Compound	Case	Method	Remark	Result
Mo in place of one Si atom 0.5 Å below the Si/Ti-terminated C54-TiSi2(131) surface	axes a < b < c	rev-vdW-DF2	this method missed its lab check on pure metals	substitution energy of Mo for Si relative to bulk Mo and bulk Si 0.82 eV; segregation energy relative to the equivalent site 4.6 Å below the surface (negative if this site is favored) -0.87 eV
B atom occupying an W site in amorphous W₂C	mean over sites	PBEsol on r²SCAN geometries	not checked against measurements; a learned potential made the glass	substitutional energy with respect to bulk boron and bulk tungsten 1.05 eV
Sc_Ni in NiAl(100) (Al-terminated, site depth 1.4 Å)	-	BEEF-vdW on rescaled rev-vdW-DF2 geometries	the same calculation in rev-vdW-DF2 missed its lab check on pure metals; the clean slab may be magnetic; metastable, as a structure with a displaced host atom lies lower	Sc_Ni defect formation energy (μ_Sc from solid Sc, μ_Ni from ferromagnetic bulk Ni) 1.27 eV
Ir in place of one Ru atom in the top plane of the Al/Ru-terminated RuAl(110) surface	-	RPBE on rescaled rev-vdW-DF2 geometries	the same calculation in rev-vdW-DF2 missed its lab check on pure metals	substitution energy of Ir for Ru relative to bulk Ir and bulk Ru -0.81 eV; segregation energy relative to the equivalent site 4.2 Å below the surface (negative if this site is favored) 0.02 eV
Pd_Mo in MoSi₂(110) (tetragonal, Mo/Si termination, site depth 4.6 Å)	-	rev-vdW-DF2	this method missed its lab check on pure metals	substitution energy of Pd for Mo relative to bulk Pd and bulk Mo 1.99 eV
Li on Cu's site in amorphous Cu50Zr50	mean over sites	PBEsol on r²SCAN geometries	not checked against measurements; a learned potential made the glass	substitutional energy with respect to bulk lithium and bulk copper 1.05 eV
one Pd-for-Si substitution 4.2 Å deep in TaSi₂(101̄2) with Si termination	-	r²SCAN+rVV10 on rescaled rev-vdW-DF2 geometries	the same calculation in rev-vdW-DF2 missed its lab check on pure metals	substitution energy of Pd for Si relative to bulk Pd and bulk Si 1.37 eV
P_Si in ScSi(010) (Sc-terminated, site depth 5.4 Å)	axes c < a < b	BEEF-vdW on rescaled rev-vdW-DF2 geometries	the same calculation in rev-vdW-DF2 missed its lab check on pure metals; run without spin, though it may be magnetic	E_subst for P replacing Si, with μ(P) = E(PH₃, gas) − (3/2)E(H₂, gas) and μ(Si) = E(solid Si) per atom -0.76 eV
Ga in place of one Ti atom in the top plane of the Ti(0001) surface	-	rev-vdW-DF2	this method missed its lab check on pure metals; magnetic, but relaxed without spin; not fully relaxed	E_subst for Ga replacing Ti, with μ(Ga) = E(GaH₃, gas) − (3/2)E(H₂, gas) and μ(Ti) = E(solid Ti) per atom -3.14 eV; segregation energy relative to the equivalent site 4.5 Å below the surface (negative if this site is favored) -0.42 eV
Ga atom occupying an Cu site in amorphous Cu₅₀Zr₅₀	mean over sites	PBEsol on r²SCAN geometries	not checked against measurements; a learned potential made the glass	substitutional energy with respect to bulk gallium and bulk copper -0.79 eV
Zr substituting for one Si atom at a depth of 1.9 Å in Co/Si-terminated CoSi₂(110)	-	r²SCAN+rVV10 on rescaled rev-vdW-DF2 geometries	the same calculation in rev-vdW-DF2 missed its lab check on pure metals	substitution energy of Zr for Si relative to bulk Zr and bulk Si 0.50 eV; segregation energy relative to the equivalent site 3.8 Å below the surface (negative if this site is favored) -0.18 eV
V atom occupying an Ta site in amorphous Ta₃₉Al₁₄N₄₇	mean over sites	r²SCAN	not checked against measurements; a learned potential made the glass	substitutional energy with respect to bulk vanadium and bulk tantalum 0.15 eV
In_Si defect 0.7 Å beneath the Si/Ti-terminated (210) surface of TiSi	axes b < c < a, In relaxes off the site	BEEF-vdW on rescaled rev-vdW-DF2 geometries	the same calculation in rev-vdW-DF2 missed its lab check on pure metals	E_subst for In replacing Si, with μ(In) = E(InH₃, gas) − (3/2)E(H₂, gas) and μ(Si) = E(solid Si) per atom -0.34 eV; segregation energy relative to the equivalent site 5.0 Å below the surface (negative if this site is favored) -0.87 eV
Ru(101̄1) with one top-layer Ru atom replaced by W	-	RPBE on rescaled rev-vdW-DF2 geometries	the same calculation in rev-vdW-DF2 missed its lab check on pure metals	substitution energy of W for Ru relative to bulk W and bulk Ru 0.09 eV; segregation energy relative to the equivalent site 4.4 Å below the surface (negative if this site is favored) 0.35 eV
Be on W's site in amorphous W4N	mean over sites	RPBE on r²SCAN geometries	not checked against measurements; a learned potential made the glass	substitutional energy with respect to bulk beryllium and bulk tungsten 0.11 eV
Si in place of one N atom 2.1 Å below the TiN(100) surface	-	rev-vdW-DF2	this method missed its lab check on pure metals	substitutional energy of Si in place of N (Si from bulk Si, N to NH₃ gas − 3/2 H₂) 5.78 eV